HSE06 gives Mg2RuGa (P6_3/mmc) an electronic DOS in a window of about ±0.2 eV centered on the Fermi energy of 0.424 states/eV per atom. HSE06 gives a (1 0 0) slab of Mg5In (Amm2) (film thickness 8.1 Å) a WF of 3.49 eV. rev-vdW-DF2 predicts that a (11-20) slab of Mg3Pd4Al2 (P-3m1) (film thickness 8.7 Å) (remark: doubtful) has an electronic DOS in a window of about ±0.2 eV centered on the Fermi energy of 0.460 states/eV per atom. PBEsol predicts that a neutral native gallium interstitial in GaAl3As2Sb2 (P-4m2) (32 atoms per supercell, pure elements as reference) has an E_form of 1.77 eV. r2SCAN predicts that a (0001) slab of rh-indium oxide (film thickness 7.3 Å) has an E_surf of 1.29 J m-2. r2SCAN gives substitutional gold on the copper site in Sc5Fe2Cu (Fmmm) (on 1 of 4 sublattice sites) an electronic DOS in a window of about ±0.4 eV centered on the Fermi energy of 1.061 states/eV per atom. r2SCAN predicts that a neutral manganese-on-cobalt antisite (next to 6 Fe and 2 Mn) in MnFe5Co6 (Immm) (24 atoms per supercell, pure elements as reference) has an E_form of 1.22 eV. r2SCAN+SOC predicts that a (1 0 0) slab of PtAg3 (I4/mmm) (film thickness 6.1 Å) has a WF of 4.58 eV. r2SCAN+rVV10 predicts that a neutral Pt vacancy in Fe3Pt (Pm-3n) (32-atom cell) has an electronic DOS in a window of about ±0.4 eV centered on the Fermi energy of 0.601 states/eV per atom, a spin polarisation near the Fermi level of -55.39 %, a total spin moment per cell of 73.16 Bohr magnetons and a largest local magnetic moment (spin contribution) of 3.063 Bohr magnetons. HSE06 gives a (11-20) slab of SrNiAl2 (R-3m) (film thickness 10.4 Å) a WF of 3.58 eV. MGGAC predicts that a (10-11) slab of Ta2Mo5 (R-3m) (film thickness 7.6 Å) has a WF of 4.05 eV. PBEsol predicts that Mg4Pd5Bi (P4/mmm) has a B0 of 106 GPa. HSE06 predicts that a (1 1 0) slab of SrCaAg (C2/m) (film thickness 16.1 Å) has a computed electronic band gap of 0.00 eV. r2SCAN gives Ti3WMo2B4 (Amm2) an electronic DOS in a window of about ±0.4 eV centered on the Fermi energy of 0.348 states/eV per atom. AM05 predicts that a (0 1 0) slab of Al2MnWO8 (Cmmm) (film thickness 9.7 Å) has a VBM depth below vacuum of 6.49 eV. PBEsol predicts that a (0 0 1) slab of GeSi5 (P2/c) (H-passivated thin film, t = 16.4 Å) (remark: doubtful: the cell's symmetry or starting geometry may have kept it from a lower structure) has an electron affinity χ of 4.05 eV. PBEsol predicts that a (11-20) slab of RuIr (P-6m2) (film thickness 4.1 Å) has a WF of 4.85 eV. WC predicts that NaCu3ZrTe2S2 (Cmm2) has a computed electronic band gap of 1.21 eV. PBEsol predicts that a (10-10) slab of WTiC2 (P31m) (film thickness 5.9 Å) has an electronic DOS in a window of about ±0.2 eV centered on the Fermi energy of 0.681 states/eV per atom. r2SCAN+SOC gives Rb3Tl3Cl2Br4 (Cm) (remark: doubtful: it includes the strain energy of another functional's geometry) an E_form of -1.57 eV per atom. LDA predicts that Cu5SbAs2Se8 (P1) (intermediate pair) has an electronic DOS in a window of about ±0.4 eV centered on the Fermi energy of 0.448 states/eV per atom. HISS+SOC predicts that a (11-20) slab of In4PAsSb2 (P3m1) (film thickness 8.8 Å) has a computed smallest direct gap of 1.646 eV. HSE06 predicts that Tl2ZrF6 (P-3m1) has a computed smallest direct gap of 6.370 eV. rev-vdW-DF2 predicts that the (11-20) surface of CoCu (R-3m) (7.4 Å film) has an electronic DOS in a window of about ±0.2 eV centered on the Fermi energy of 0.784 states/eV per atom, a spin polarisation near the Fermi level of -51.38 % and a largest local magnetic moment (spin contribution) of 1.794 Bohr magnetons. PBEsol gives Li substituting for Cr in Fr2CrSe2 (Ibam) (1 in 6) a ΔE_sub of -2.38 eV. PBEsol+D3 gives a (0 1 0) slab of lanthanum aluminate (C2/c) (film thickness 9.8 Å) a VBM depth below vacuum of 5.27 eV. PET-OMat-S+D3(BJ) (machine-learned potential) predicts that a neutral As vacancy (site 3 of 4) in Al4B3P3As4 (R3m) (56-atom cell, from the pure elements) has an E_form of 1.89 eV. r2SCAN predicts that the (110) surface of MgZrRhIn (F-43m) (9.3 Å film) has a WF of 3.77 eV. MGGAC predicts that a (11-20) film of La2PdCuO6 (about 8 Å thick, with Se for the outermost O) (remark: doubtful: a missing or small moment may come from starting with too little spin, or none) has an electronic DOS in a window of about ±0.2 eV centered on the Fermi energy of 0.251 states/eV per atom. r2SCAN predicts that substitutional cadmium on the aluminum site (3-fold site) in Mg3FeAl9Si5 (P-62m) (on 1 of 18 sublattice sites) (remark: doubtful) has a ΔE_sub of 0.96 eV. LDA predicts that Cs2K2ZnBiSb (R3m) has an electron band mass of 0.21 m_e. r2SCAN gives a (1 0 0) slab of K2HOBr (P2_1/m) (film thickness 19.0 Å) an electron affinity χ of 0.66 eV.